Simulation summary

Task: estimate the r2SCAN+rVV10 result for Cl/AlN(10-10) with 6.5 Cl atoms nm⁻² adsorbed on the originally clean surface (0.93 nm² surface cell) (remark: a rebuilt layer, which a real surface needn't reach; from a provisional projection).
Answer: initial-state average ICOHP of the back bonds to N left unbroken, for surface Al that gains 1 added Cl neighbours -5.94 eV and final-state average ICOHP of the unbroken back bonds to N of surface Al atoms having 1 added Cl neighbors -5.68 eV

Task: estimate the r2SCAN+rVV10 result for β-Si3N4(0001) with 6.0 F and 6.0 NH per nm², after adsorbing 4.0 HF per nm² (1.50 nm² cell) (remark: a rebuilt layer, which a real surface needn't reach; from a provisional projection).
Answer: initial-state average ICOHP of the back bonds to N left unbroken, for surface Si that gains 1 added F neighbours -8.06 eV and final-state average ICOHP of the unbroken back bonds to N of surface Si atoms having 1 added F neighbors -8.37 eV